| Compound | Space group | Case | Theory | Result |
|---|---|---|---|---|
| IrCo2Ag | P4/mmm | - | LDA (VWN) | net moment 1.12 μB per atom |
| ordered Mg0.375Zn0.625O | Pm, monoclinic | Pm order with 42% unlike pairs | rigid-ion Morse (force field) | energy relative to the Pm order with 46% unlike pairs -0.373 meV/atom |
| yttrium dihydride | Fm-3m, cubic | on the lattice of LaH2 | TPSS | calculated band gap 0.00 eV |
| PbGaTi6 | P-6m2, hexagonal | +2% uniaxial strain along [11-20] | PET-OMat-S (machine-learned potential) | energy relative to the unstrained cell 0.213 meV/atom; uniaxial stress, positive in tension 0.275 GPa |
| manganese chromite | F-43m, cubic | +2% biaxial strain in the (001) plane | rigid-ion Morse (force field) | energy relative to the unstrained cell 4.430 meV/atom; mean in-plane stress, positive in tension 3.179 GPa |
| RbCs2F3 | I4/mmm, tetragonal | +1.2% biaxial strain in the (110) plane | GGA-PBE | lattice constant a 4.261 Å; lattice constant c 18.21 Å; density 4.101 g/cm³; mean distance to the nearest neighbour 2.942 Å; shortest distance from Rb to its first shell of neighbours 2.898 Å; longest distance from Rb to its first shell of neighbours 3.042 Å |
| ordered Sb0.5As2.5Ga2 | Cm, monoclinic | - | GGA-PBE | density of states within about 0.2 eV of the Fermi level 0.108 states/eV per atom |
| MnCdSSe | R3m, rhombohedral | +2% biaxial strain in the (0001) plane, other dimensions held | GGA-PBEsol | mean distance to the nearest neighbour 2.666 Å; shortest distance from S to its first shell of neighbours 2.603 Å; longest distance from S to its first shell of neighbours 2.755 Å |